| Crystal | Symmetry | Theory | Calculated least direct gap by G0W0 with spin-orbit coupling [eV] | Calculated excess of the least direct gap over the band gap by G0W0 with spin-orbit coupling [eV] |
|---|---|---|---|---|
| Be2SrSi2O7 | Pmn21 | G0W0@r²SCAN (with r²SCAN's spin-orbit coupling added) | 9.29 | 0.40 |